Simulation summary

Ti2SnSiO8 (space group Imm2, no. 44); r²SCAN; hole eff. mass (directional harmonic avg.) 1.700 m₀
C10H8ClNO2S (space group P-1, no. 2); mBEEF (remark: doubtful); hole eff. mass (directional harmonic avg.) 6.542 m₀
AlPGeS (space group P3m1, no. 156), lattice fixed to that of AlPSiS; rev-vdW-DF2; hole eff. mass (directional harmonic avg.) 0.402 m₀; Hill shear modulus 23.95 GPa; aggregate Young's modulus Y (VRH) 60.63 GPa; elastic stiffness constant C11 141.7 GPa; elastic stiffness constant C12 34.71 GPa
Sn2HfPbO6 (space group R3, no. 146); r²SCAN+rVV10; hole eff. mass (directional harmonic avg.) 0.497 m₀
SrCaTeO5 (space group P1, no. 1); GGA-PBEsol (remark: doubtful); hole eff. mass (directional harmonic avg.) 3.257 m₀
MgZn3STe3 (space group Amm2), +2% uniaxial strain along [100]; r²SCAN; hole eff. mass (directional harmonic avg.) 0.335 m₀; E(ε) − E(0) 1.796 meV/atom; uniaxial stress (tension positive) 1.049 GPa
Hf2Zr2S5Se3 (space group Pm, no. 6), +4.5% [100]/[010] shear strain; r²SCAN+D3(BJ); hole eff. mass (directional harmonic avg.) 0.304 m₀; E(ε) − E(0) 8.233 meV/atom; shear stress σ_s 2.483 GPa
CuGaBr4 (space group I-4); GGA-PBEsol (remark: doubtful); hole eff. mass (directional harmonic avg.) 1.835 m₀
wurtzite-derived Zn2PN3, ε_[100] = -2.4%, uniaxial; r²SCAN; hole eff. mass (directional harmonic avg.) 0.846 m₀; E(ε) − E(0) 5.495 meV/atom; uniaxial stress (tension positive) -7.019 GPa
Rb2MnBr4 (space group Fmmm, no. 69), ε_[001] = -2%, uniaxial; r²SCAN; hole eff. mass (directional harmonic avg.) 1.667 m₀; maximum site-projected spin moment 4.466 μ_B; E(ε) − E(0) 1.393 meV/atom; uniaxial stress (tension positive) -0.645 GPa
CdInAsS (space group R3m, no. 160); r²SCAN; hole eff. mass (directional harmonic avg.) 0.121 m₀; Hill shear modulus 23.66 GPa; aggregate Young's modulus Y (VRH) 62.63 GPa; elastic stiffness constant C11 98.26 GPa; elastic stiffness constant C12 42.94 GPa
ordered HfS1.5Se0.5, 2D sheet; GLLB-SC; hole eff. mass (directional harmonic avg.) 0.268 m₀
C7H3BrN4 (space group P21), at 1.5 GPa; r²SCAN+D3(BJ); hole eff. mass (directional harmonic avg.) 1.373 m₀
α-Ga2O3 (space group R-3c, no. 167), -2.4% equibiaxial strain in (10-10); HSE (remark: doubtful); hole eff. mass (directional harmonic avg.) 1.378 m₀
MgBePb4S6 (space group Cm, no. 8); GGA-PBEsol; hole eff. mass (directional harmonic avg.) 0.515 m₀
RbKCdO2 (space group I4mm, no. 107), +1.5% equibiaxial strain in (001); DFT-LDA; hole eff. mass (directional harmonic avg.) 2.195 m₀